formula	symmetry	theory	density of states within about 0.2 eV of the Fermi level [states/eV per atom]
CaPdY2	P4/mmm, tetragonal	HSE	0.720